DFT results

NiAl (nickel monoaluminide) (Pm-3m), H adatom on the (110) surface, unreconstructed, with the step along [1-11], on the vicinal (5 4 -1) surface with terraces 10.5 Å wide, one H per 9.9 Å of step, with H at the step, bonded to 1 Ni of the step's edge and 1 Al of the step's edge by RPBE on rescaled PBEsol geometries (remark: not checked against measurements) -> energy relative to its best terrace site -0.13 eV